First-principles data

21R-SiC [R3m] / Tersoff (force field) / ΔE relative to P63mc (form 1) 0.00 meV per atom
cubic ZnS / MACE-MPA-0+D3(BJ) (machine-learned potential) / ΔE relative to P63mc (form 1) -0.74 meV per atom